crystal	space group	theory	remark	mean altermagnetic splitting in HSE06 [eV]
tetragonal MnTl₂SnPo₄	I4̄2m, tetragonal	a test of r2SCAN+rVV10's magnetic order (no splitting calculated)	-	0.000
tetragonal Li₂Mn₂OS₂	I4/mmm, tetragonal	a study of an altermagnet's splitting in HSE06 (with r2SCAN's k-mesh correction)	-	0.558
orthorhombic CrHfS₃	Pna2₁, orthorhombic	a study of an altermagnet's splitting in HSE06 (with r2SCAN's k-mesh correction)	from a coarse k-mesh	0.039
Cs2Cr2Cl5F	Cc	a study of an altermagnet's splitting in HSE06 (with r2SCAN+U+rVV10's k-mesh correction)	-	0.090
monoclinic La₂CuRuO₆	P2₁/m, monoclinic	a study of an altermagnet's splitting in HSE06 (with r2SCAN's k-mesh correction)	from a coarse k-mesh	0.011
monoclinic FeSbO₄	P2₁/c, monoclinic	a test of r2SCAN+rVV10's magnetic order (no splitting calculated)	-	0.000
Cs2ZnCo2S4	P42/nnm	a study of an altermagnet's splitting in HSE06 (with r2SCAN's k-mesh correction)	from a coarse k-mesh	0.101
tetragonal Li₂OsO₄	I4₁md, tetragonal	a test of r2SCAN's magnetic order (no splitting calculated)	-	0.000
orthorhombic La₂CuO₄	Cmce, orthorhombic	a study of an altermagnet's splitting in HSE06 (with r2SCAN's k-mesh correction)	-	0.010
kieserite-type CoSO₄·H₂O	-	a test of r2SCAN's magnetic order (no splitting calculated)	-	0.000
tetragonal Sr₄Cu₃ScO₈	I4/m, tetragonal	a study of an altermagnet's splitting in HSE06 (with r2SCAN+U's k-mesh correction)	from a coarse k-mesh	0.119
Ni2MnF6	P42/mnm	a study of an altermagnet's splitting in HSE06 (with r2SCAN+U's k-mesh correction)	from a coarse k-mesh	0.054
monoclinic RbMn₂I₃Br₂	C2, monoclinic	a study of an altermagnet's splitting in HSE06 (with r2SCAN's k-mesh correction)	-	0.038
Li3NiCoMnO6	C2	a test of r2SCAN+U's magnetic order (no splitting calculated)	-	0.000
Rb3TiCl4F2	I4/mmm	a test of r2SCAN+rVV10's magnetic order (no splitting calculated)	-	0.000
monoclinic CrOF₂	Cc, monoclinic	a test of r2SCAN+U's magnetic order (no splitting calculated)	-	0.000